DFT results

Cd3HgSe4 (P-43m) by PET-MAD-S 1.6 (machine-learned potential) => ΔH_mix relative to CdSe (F-43m) and HgSe (F-43m) 1.639 meV/atom
tetragonal HgCdSe2 (P-4m2, #115) by PET-MAD-S 1.6 (machine-learned potential) => ΔH_mix relative to CdSe (F-43m) and HgSe (F-43m) 1.439 meV/atom
cubic Hg3CdSe4 (P-43m, #215) by PBEsol+D3(BJ) (remark: doubtful: it includes the strain energy of another functional's geometry) => ΔH_mix relative to CdSe (F-43m) and HgSe (F-43m) 3.312 meV/atom